## 4H-SiC in P63mc, Mg on Si's site next to interstitial F, 4H polytype, charge +1, C1 but nearly Cs symmetry
RPBE at r²SCAN's lattice results
remark: the ground state's spin is unsure
d(F–C) at the defect: 1.462 Å
d(Mg–F) at the defect: 1.788 Å

## hydroxylated monoclinic HfO$_{2}$(001) surface (7.6 bridging OH/nm²), F atom (in C4HF6; bonded to C, and to Hf of the surface) of reacted hexafluorobutadiene (turned into C4HF6 (with H from the slab, on Hf and O)), coverage 0.95 per nm²
r²SCAN+rVV10 results
remark: other products may be lower
interatomic distance between bonded F and C atoms: 1.45 Å
r(F_ads–Hf_surf): 2.45 Å
vertical distance above the highest heavy atom of the adsorbate-free surface: 1.0 Å